First-principles data

Crystal & System & Functional & Remark & Result \\
\hline
(110) MgF$_{2}$ surface & ligand transfer F* + SiCl4 → Cl* + SiFCl3, which hands Cl to a top Mg atom (originally bonded to 5 F), surface unit cell of 1.58 nm² & r2SCAN+rVV10 & not checked against measurements & energy of the most strongly bound state found relative to the separated reactants -1.13 eV \\
(110) ZnF$_{2}$ surface & ligand transfer F* + SOCl2 → Cl* + SOFCl, which hands Cl to a top Zn atom (originally bonded to 5 F), surface unit cell of 1.65 nm² & ωB97M-V//r2SCAN+rVV10 & not checked against measurements & energy of the most strongly bound state found relative to the separated reactants -1.49 eV; reaction energy from the most stable bound state found to the separated products 1.05 eV \\
F-terminated β-Ga$_{2}$O$_{3}$(010) (11.6 F/nm²) & ligand transfer F* + SiF3Cl → Cl* + SiF4, which hands Cl to a top Ga atom (originally bonded to 3 F and 2 O), surface unit cell of 1.37 nm² & rev-vdW-DF2//r2SCAN+rVV10 & not checked against measurements; the surface is metastable, as it has a lower form & energy of the most strongly bound state found relative to the separated reactants -1.24 eV \\
am-HfO$_{2}$ with 6.7 F per nm² of surface & ligand transfer F* + AlCl(CH3)2 → CH3* + AlFCl(CH3), which hands CH3 to a top Hf atom (originally bonded to 5 F and 1 O), surface unit cell of 1.19 nm² & RPBE//r2SCAN+rVV10 & not checked against measurements; one patch of a glass that a learned potential made; the surface is metastable, as it has a lower form & energy of the most strongly bound state found relative to the separated reactants -0.46 eV; reaction energy from the most stable bound state found to the separated products 0.90 eV \\